Simulation summary

[optB88-vdW//rev-vdW-DF2] CH₃CH(CH₃)NCHCHNC(CH₂)CH₃ adsorbed on the Ni/Si-terminated NiSi(111) surface (remark: the same calculation in rev-vdW-DF2 missed its lab check on binding energies): harmonic free energy of adsorption at 10 Pa (200 °C) = -2.57 eV, harmonic free energy of adsorption at 10 Pa (300 °C) = -2.22 eV, harmonic free energy of adsorption at 10 Pa (400 °C) = -1.87 eV
[detailed balance with unit sticking on optB88-vdW//rev-vdW-DF2] BH2OCH(CH2N(CH3)2)(CH3) adsorbed on Cu(111) (remark: the same calculation in rev-vdW-DF2 missed its lab check on binding energies): log10 of the desorption rate constant in s⁻¹ (200 °C) = 10.4, log10 of the desorption rate constant in s⁻¹ (300 °C) = 11.6, log10 of the desorption rate constant in s⁻¹ (400 °C) = 12.4
[DFT (LDA)] LaAlO₃ in its perovskite form, stress-free, space group Imma, pseudocubic axes a ≤ b ≤ c, single domain at 0 K and fixed strain: static permittivity along a = 25.0, static permittivity along b = 25.5, static permittivity along c = 25.5
[DFT-PBEsol] bixbyite diindium trioxide [Ia3̄], V_{In}–Sn_{In}, in the most stable geometry along its diffusion pathway (remark: a rival form or path lies close; not checked against measurements): relaxation volume (charge -2, Fermi level at the valence band top) = 2.8 Å³, relaxation volume (charge -2, Fermi level at the conduction band bottom) = -7.8 Å³